Simulation summary

When an In atom (with a share of the trapped electrons; neighbours O at 2.03, 2.14, 2.29 and 2.37 Å; nearest metal In at 2.76 Å; 2.09 Å from the defect) at an O vacancy (charge 0; the missing O was bonded to 2 In and 2 Zn; nearest metals In at 2.1 Å, In at 2.1 Å, Zn at 2.5 Å, Zn at 2.6 Å and Ga at 3.7 Å) in amorphous InGaZnO4 of low density (5.24 g/cm³) is calculated with LAK ΔSCF on r2SCAN geometries (remark: not checked against measurements; a learned potential made the glass; includes a lasting rearrangement of the glass), the indium 3d core-level binding energy minus its mean value in the film without defects is 0.23 eV.